First-principles data

a CuInP2S6-type monolayer of AgLaP2Se6 (uniform polarization reversal at fixed lattice, starting with the dipole pointing down, s is the path length over all atoms) was studied in r2SCAN+rVV10 (remark: not checked against measurements), where its mobile-ion displacement above the layer middle at s = 0.25 Å equals 0.57 Å, its mobile-ion displacement above the layer middle at s = 0.51 Å equals 0.42 Å, its mobile-ion displacement above the layer middle at s = 0.76 Å equals 0.28 Å, its mobile-ion displacement above the layer middle at s = 0.99 Å equals 0.14 Å and its mobile-ion displacement above the layer middle at s = 1.26 Å equals 0.00 Å. Sc at the Σ9 (114)[1-10] symmetric tilt boundary in body-centred cubic Mo (solute in place of Mo, solute density per area 1.19 nm⁻²) was studied in r2SCAN + Landauer transport (remark: this method missed its lab check on pure metals' clean boundaries; may not be converged), where its solute-induced increase in specific grain boundary resistance equals 0.008 fΩ m², its RA product equals 0.899 fΩ m², its mean electron reflection probability equals 52.5 % and its Landauer conductance per unit area equals 0.5840 ×10¹⁵ S/m². Within DD-r2SCAN, Ag substituting for Zn in ZnO (minimum-energy configuration at every charge state) (remark: not checked against measurements) is found to have a (+/0) defect level above the top of the valence band of 0.65 eV, a pressure coefficient of the (+1/0) transition level relative to the valence band maximum of -7 meV/GPa and a pressure dependence of the (+1/0) level depth below E<sub>C</sub>, d(E<sub>C</sub> − E<sub>T</sub>)/dP of 22 meV/GPa. Within binary-encounter-Bethe (BEB) theory on G0W0 levels//ωB97X-D3(BJ), gaseous W(CO)4(NMe3) (name: tetracarbonyl(trimethylamine)tungsten) (remark: not checked against measurements) is found to have a σ<sub>ion</sub> (total, electron impact, 50 eV) of 28.3 Å², a σ<sub>ion</sub> (total, electron impact, 70 eV) of 30.4 Å², a σ<sub>ion</sub> (total, electron impact, 100 eV) of 30.0 Å², a σ<sub>ion</sub> (total, electron impact, 200 eV) of 24.5 Å², a σ<sub>ion</sub> (total, electron impact, 500 eV) of 14.7 Å² and a σ<sub>ion</sub> (total, electron impact, 1000 eV) of 9.01 Å².